Simulation summary

Q: What does GGA-PBEsol give for intermetallic Co4Ag3 (space group I4/mmm)?
A: The ρ is 10.07 g/cc, the ⟨d_NN⟩ is 2.490 Å, the a is 2.705 Å, the length of lattice vector c is 25.20 Å and the ⟨d_NN⟩ (Ag site, 12-fold coordination) is 2.757 Å.

Q: What does r²SCAN give for CuZnSi2O6 (space group P3m1)?
A: The ρ is 4.933 g/cc, the ⟨d_NN⟩ is 1.786 Å, the a is 3.089 Å, the length of lattice vector c is 11.45 Å and the ⟨d_NN⟩ (Cu site, 6-fold coordination) is 2.093 Å.

Q: What does GGA-PBEsol give for MnFe3 (space group P4/mmm)?
A: The ρ is 8.593 g/cc, the ⟨d_NN⟩ is 2.406 Å, the a is 2.766 Å, the length of lattice vector c is 5.618 Å and the shortest Fe nearest-neighbor distance is 2.403 Å.

Q: What does r²SCAN give for intermetallic Cd6Cu (space group R-3)?
A: The ρ is 8.488 g/cc, the ⟨d_NN⟩ is 2.849 Å, the a is 7.617 Å, the length of lattice vector c is 8.621 Å and the ⟨d_NN⟩ (Cd site, 12-fold coordination) is 3.121 Å.

Task: estimate the r²SCAN result for Y6Ga2N (yttrium gallium nitride) (space group Fm-3m).
Answer: ρ 5.289 g/cc, ⟨d_NN⟩ 2.565 Å, a 9.520 Å and average distance from the Y site to its first coordination shell 2.337 Å

Q: What does GGA-PBEsol give for intermetallic RhNi7 (space group Fm-3m)?
A: The ρ is 9.797 g/cc, the ⟨d_NN⟩ is 2.488 Å, the a is 7.036 Å and the ⟨d_NN⟩ (Ni site, 12-fold coordination) is 2.488 Å.

Q: What does r²SCAN give for cubic perovskite SrTaO3 (ε_biax = +1.5% in the (110) plane)?
A: The ρ is 7.901 g/cc, the ⟨d_NN⟩ is 2.181 Å, the minimum distance from Ta to its nearest neighbors is 2.017 Å, the longest Ta–X distance (X = first-shell neighbor) is 2.046 Å and the strain along the (110) plane normal is -1.447 %.

Task: estimate the HSE result for In2Al3NP4 (space group R3m).
Answer: ρ 3.679 g/cc, ⟨d_NN⟩ 2.266 Å, a 3.846 Å, length of lattice vector c 47.40 Å and ⟨d_NN⟩ (In site, 4-fold coordination) 2.475 Å

Task: estimate the r²SCAN result for ZrPd2RuSi4 (zirconium palladium ruthenium silicide) (space group Pm).
Answer: ρ 6.861 g/cc, ⟨d_NN⟩ 2.434 Å, a 5.808 Å, lattice constant b 3.773 Å, length of lattice vector c 5.838 Å and β (conventional cell) 101.7 °

Task: estimate the r²SCAN+rVV10 result for SrGe2Br6 (space group C2/m).
Answer: ρ 4.141 g/cc, ⟨d_NN⟩ 2.825 Å, a 17.20 Å, lattice constant b 4.177 Å, length of lattice vector c 8.035 Å and β (conventional cell) 98.20 °

Q: What does r²SCAN+D3(BJ) give for WReS4 (tungsten rhenium sulfide) (space group P-6m2)?
A: The ρ is 7.646 g/cc, the ⟨d_NN⟩ is 2.396 Å, the a is 3.207 Å, the length of lattice vector c is 12.15 Å and the ⟨d_NN⟩ (Re site, 6-fold coordination) is 2.378 Å.

Task: estimate the GGA-PBEsol result for Rh2Co2PtAl5 (space group C2/m).
Answer: ρ 8.541 g/cc, ⟨d_NN⟩ 2.506 Å, a 13.02 Å, lattice constant b 4.050 Å, length of lattice vector c 5.113 Å and β (conventional cell) 109.4 °

Q: What does GGA-PBEsol give for intermetallic MoCo3 (space group I4/mmm)?
A: The ρ is 10.11 g/cc, the ⟨d_NN⟩ is 2.511 Å, the a is 3.554 Å, the length of lattice vector c is 7.097 Å and the ⟨d_NN⟩ (Mo site, 12-fold coordination) is 2.512 Å.

Task: estimate the r²SCAN+rVV10 result for CdGeO2 (space group Cm) (remark: doubtful: the cells may differ in a second way, such as a distortion that only some of them made, so their differences needn't come from the stated change).
Answer: ρ 6.615 g/cc, a 13.38 Å, lattice constant b 3.027 Å, length of lattice vector c 5.381 Å and ⟨d_NN⟩ (Cd site, 4-fold coordination) 2.339 Å

Task: estimate the GGA-PBEsol result for intermetallic Co2RuNi2Al5 (space group P4mm).
Answer: ρ 6.584 g/cc, ⟨d_NN⟩ 2.480 Å, a 2.911 Å, length of lattice vector c 14.02 Å and ⟨d_NN⟩ (Ru site, 14-fold coordination) 2.690 Å

Q: What does r²SCAN give for Sr2Ir4InGe3 (strontium iridium indium germanide) (space group P-4m2)?
A: The ρ is 10.88 g/cc, the ⟨d_NN⟩ is 2.675 Å, the a is 4.296 Å, the length of lattice vector c is 10.56 Å and the ⟨d_NN⟩ (Sr site, 16-fold coordination) is 3.344 Å.

Q: What does r²SCAN give for Cd3SeTe2 (space group P-3m1)?
A: The ρ is 7.019 g/cc, the ⟨d_NN⟩ is 2.958 Å, the a is 4.201 Å, the length of lattice vector c is 10.39 Å and the average distance from the Cd site to its first coordination shell is 2.972 Å.

Task: estimate the r²SCAN result for K2ZrTaN6 (potassium zirconium tantalum nitride) (space group P4/mmm) (P4/mmm configuration, 67% heteroatomic pairs).
Answer: ρ 4.806 g/cc and ⟨d_NN⟩ 2.247 Å

Q: What does GGA-PBEsol give for BaTeH6 (space group C2)?
A: The ρ is 4.221 g/cc, the ⟨d_NN⟩ is 2.038 Å, the a is 6.597 Å, the lattice constant b is 7.043 Å, the length of lattice vector c is 4.598 Å and the β (conventional cell) is 93.75 °.

Task: estimate the r²SCAN result for HfNb2Si3Ge3 (space group C2).
Answer: ρ 7.787 g/cc, ⟨d_NN⟩ 2.638 Å, a 4.944 Å, lattice constant b 8.514 Å, length of lattice vector c 6.753 Å and β (conventional cell) 90.00 °

Q: What does r²SCAN give for YbScRh2Te2 (ytterbium scandium rhodium telluride) (space group P-4m2)?
A: The ρ is 8.718 g/cc, the ⟨d_NN⟩ is 2.737 Å, the a is 4.498 Å, the length of lattice vector c is 6.393 Å and the ⟨d_NN⟩ (Yb site, 4-fold coordination) is 2.833 Å.

When Sb2Te3 (rhombohedral, R-3m) is measured, the density is 6.52 g/cm³ (298 K).
Q: What does r²SCAN+D3(BJ) give for antimony tritelluride (space group P21/m)?
A: The ρ is 5.988 g/cc, the ⟨d_NN⟩ is 2.910 Å, the lattice constant b is 4.287 Å, the length of lattice vector c is 9.249 Å, the β (conventional cell) is 94.38 ° and the average distance from the Te site to its first coordination shell is 3.039 Å.

Q: What does r²SCAN give for VRu8 (space group I4/mmm)?
A: The ρ is 11.71 g/cc, the ⟨d_NN⟩ is 2.661 Å, the a is 8.041 Å, the length of lattice vector c is 3.768 Å and the ⟨d_NN⟩ (Ru site, 12-fold coordination) is 2.674 Å.

Q: What does r²SCAN give for BeSnGe2P4 (space group I-4)?
A: The ρ is 3.985 g/cc, the ⟨d_NN⟩ is 2.276 Å, the a is 5.676 Å, the length of lattice vector c is 10.27 Å and the ⟨d_NN⟩ (Sn site, 4-fold coordination) is 2.568 Å.

Q: What does GGA-PBEsol give for intermetallic YMg2La (space group Fm-3m)?
A: The ρ is 4.072 g/cc, the ⟨d_NN⟩ is 3.320 Å, the a is 7.668 Å and the ⟨d_NN⟩ (Y site, 8-fold coordination) is 3.320 Å.

Q: What does GGA-PBEsol give for intermetallic NdCuPb (space group P63/mmc) (remark: not the ground state; doubtful)?
A: The ρ is 9.684 g/cc and the length of lattice vector c is 7.763 Å.

Q: What does GGA-PBEsol give for Ti6MoSb2 (titanium molybdenum antimonide) (space group P-62m)?
A: The ρ is 6.540 g/cc, the ⟨d_NN⟩ is 2.679 Å, the a is 7.332 Å, the length of lattice vector c is 3.418 Å and the ⟨d_NN⟩ (Mo site, 6-fold coordination) is 2.508 Å.

In experiments on MgTe (hexagonal, P63mc), the density is 3.86 g/cm³.
Task: estimate the rev-vdW-DF2 result for magnesium telluride (space group P-3m1).
Answer: ρ 3.806 g/cc, ⟨d_NN⟩ 2.798 Å, a 4.667 Å and ⟨d_NN⟩ (Mg site, 7-fold coordination) 3.095 Å

Task: estimate the GGA-PBEsol result for CaRhF6 (space group R-3).
Answer: ρ 3.453 g/cc, ⟨d_NN⟩ 1.956 Å, length of lattice vector c 14.43 Å and ⟨d_NN⟩ (Ca site, 6-fold coordination) 2.246 Å

Task: estimate the r²SCAN result for Pb3ZrTiRuO9 (space group Amm2).
Answer: ρ 8.454 g/cc, ⟨d_NN⟩ 2.057 Å, a 4.023 Å, lattice constant b 5.687 Å, length of lattice vector c 17.27 Å and average distance from the Pb site to its first coordination shell 2.853 Å

Q: What does r²SCAN give for Sr4TaNbO9 (strontium tantalum niobium oxide) (space group P3c1)?
A: The ρ is 5.545 g/cc, the ⟨d_NN⟩ is 2.100 Å, the a is 5.916 Å, the length of lattice vector c is 15.18 Å and the ⟨d_NN⟩ (Sr site, 6-fold coordination) is 2.523 Å.

Task: estimate the r²SCAN result for intermetallic Cr3CoAl4 (space group P4/mmm).
Answer: ρ 5.041 g/cc, ⟨d_NN⟩ 2.566 Å, a 2.986 Å, length of lattice vector c 11.93 Å and ⟨d_NN⟩ (Co site, 8-fold coordination) 2.502 Å